First-principles data

YLuSi2O7 (C2, #5) (uniaxial strain ε = +1% along [001]) was studied in DFT (PBEsol), where its hole effective mass m_h* harmonically averaged over directions equals 2.671 m_0, its elastic strain energy equals 0.456 meV atom⁻¹ and its uniaxial stress (tension positive) equals 1.308 GPa.
Within DFT (PBEsol), TiVO4 (I-4m2) is found to have a formation enthalpy of -2.76 eV per atom.
Within DFT (PBEsol), CoSn2 (I4/mcm, #140) (under biaxial strain of +1.5% in the (001) plane) is found to have a calculated electronic band gap of 0.00 eV.
Mg2CaSn2S5 (I4/mmm, #139) was studied in r2SCAN meta-GGA (remark: doubtful: it includes the strain energy of another functional's geometry), where its formation enthalpy equals -1.25 eV per atom.
Within HSEsol, Cs2ZrBrI5 (I4mm) is found to have a calculated electronic band gap of 2.38 eV.
Ca4PVS8 (C2/m, #12) was studied in DFT (PBE), where its average V-site bond length (6 nearest neighbors) equals 2.359 Å.
Within LAK, AuPb4 (Ccce, #68) is found to have a DOS near E_F (about ±0.2 eV) of 0.475 states/eV per atom.
ordered Sc0.5In0.5N (R-3m, #166) was studied in rev-vdW-DF2, where its compression modulus equals 185 GPa.
Within DFT (PBE), ordered Sc0.5Al0.5N (Pna21, #33) is found to have an E − E(C2/m) of -71.34 meV atom⁻¹.
Within DFT (PBE), Zr2TiSnS8 (C2/m) (+0.8% biaxial strain in the (100) plane) is found to have a longest center-to-vertex distance in the Ti coordination polyhedron of 2.470 Å and a lattice strain perpendicular to the (100) planes of -0.747 %.
ordered In0.5Al0.5P (P-4m2, #115) (uniaxial strain ε = -0.5% along [001]) was studied in GFN1-xTB (tight binding), where its V/N equals 23.7 Å^3/atom.
Within DFT (PBE), ZnO (P63mc, #186) is found to have a calculated minimum direct band gap of 0.689 eV. Measurements on ZnO (adamantine, P63mc) find a band gap of 3.3 eV (300 K).
Within DFT (PBE), ordered W0.6Mo0.4Si2 (Fmmm, #69) (+4.5% [100] uniaxial strain, lateral dimensions fixed) is found to have a calculated electronic band gap of 0.00 eV.
ZrS2 (P-3m1) (on the lattice of TiS2) was studied in PBE+D3(BJ), where its lowest zone-center optical phonon frequency (negative if imaginary) equals 173.9 cm^-1.
Within PET-OMat-S (machine-learned potential), Zr3Ti4N7 (Immm, #71) (remark: without LO-TO splitting) is found to have an ω_max(Γ) of 542 cm^-1.
LiAu2 (P-3m1) (+1.2% biaxial strain in the (0001) plane) was studied in DFT (PBEsol), where its DOS near E_F (about ±0.2 eV) equals 0.255 states/eV per atom, its mean Fermi speed equals 11.82 10⁵ m/s and its average of the two in-plane principal stresses (tension taken as positive) equals 3.489 GPa.